Simulation summary

Task: estimate the LDA result for trigonal GeSi4C (P3m1) (+2% (0001) biaxial strain, out-of-plane dimension fixed).
Answer: near-Fermi-level density of states (DOS, window half-width ≈ 0.2 eV) 0.107 states/eV per atom

Task: estimate the PBEsol result for cubic perovskite VSrO3.
Answer: near-Fermi-level density of states (DOS, window half-width ≈ 0.2 eV) 0.312 states/eV per atom and largest local magnetic moment (spin contribution) 0.000 μ_B

Task: estimate the r2SCAN result for orthorhombic CrZrHfN3 (Imm2) (external pressure of 8 GPa) (remark: doubtful).
Answer: near-Fermi-level density of states (DOS, window half-width ≈ 0.2 eV) 0.406 states/eV per atom

Task: estimate the PBE result for NiBi (Fm-3m) (on the lattice of CuBi).
Answer: near-Fermi-level density of states (DOS, window half-width ≈ 0.2 eV) 0.705 states/eV per atom, average band velocity magnitude at E_F 7.776 10⁵ m/s and largest local magnetic moment (spin contribution) 0.000 μ_B

Q: What does r2SCAN give for B2 PdTi (Pm-3m)?
A: The near-Fermi-level density of states (DOS, window half-width ≈ 0.2 eV) is 1.398 states/eV per atom and the average band velocity magnitude at E_F is 3.824 10⁵ m/s.

Task: estimate the PBE+SOC result for TaMo (Cmmm).
Answer: near-Fermi-level density of states (DOS, window half-width ≈ 0.2 eV) 0.724 states/eV per atom and average band velocity magnitude at E_F 6.408 10⁵ m/s

Task: estimate the PBEsol result for trigonal MoHf2CN2 (P3m1).
Answer: near-Fermi-level density of states (DOS, window half-width ≈ 0.2 eV) 0.371 states/eV per atom

Task: estimate the r2SCAN result for cubic CdCu (Pm-3m) (+1.5% (001) biaxial strain, out-of-plane dimension fixed).
Answer: near-Fermi-level density of states (DOS, window half-width ≈ 0.2 eV) 0.254 states/eV per atom, average band velocity magnitude at E_F 14.47 10⁵ m/s, E_strain 4.895 meV atom⁻¹ and mean in-plane normal stress in the tension-positive convention 3.083 GPa

Task: estimate the PBE result for rhombohedral ordered Hf0.5Zr0.5C (R-3m) (external pressure of 5 GPa).
Answer: near-Fermi-level density of states (DOS, window half-width ≈ 0.2 eV) 0.146 states/eV per atom

Task: estimate the PBE result for rhombohedral PbAl (R-3m).
Answer: near-Fermi-level density of states (DOS, window half-width ≈ 0.2 eV) 0.478 states/eV per atom and average band velocity magnitude at E_F 12.30 10⁵ m/s

Task: estimate the PBE result for hexagonal ReNbSe4 (P-6m2).
Answer: near-Fermi-level density of states (DOS, window half-width ≈ 0.2 eV) 0.785 states/eV per atom

Q: What does LDA give for rocksalt SnAs?
A: The near-Fermi-level density of states (DOS, window half-width ≈ 0.2 eV) is 0.300 states/eV per atom, the average band velocity magnitude at E_F is 15.51 10⁵ m/s, the Voigt–Reuss–Hill shear modulus is 42.36 GPa, the polycrystalline Young's modulus (Hill) is 107.2 GPa, the C11 is 172.4 GPa and the C12 is 27.92 GPa.

Task: estimate the PBEsol result for trigonal Ge7C (P3m1).
Answer: near-Fermi-level density of states (DOS, window half-width ≈ 0.2 eV) 0.100 states/eV per atom

Q: What does PBEsol give for hexagonal PbNbS2 (P63/mmc) (remark: doubtful)?
A: The near-Fermi-level density of states (DOS, window half-width ≈ 0.2 eV) is 0.345 states/eV per atom.

Task: estimate the LDA result for a 2D sheet of MoSeTe (remark: doubtful).
Answer: near-Fermi-level density of states (DOS, window half-width ≈ 0.2 eV) 0.214 states/eV per atom

Q: What does optB88-vdW give for tetragonal IrO2 (P42/mnm)?
A: The near-Fermi-level density of states (DOS, window half-width ≈ 0.2 eV) is 0.498 states/eV per atom.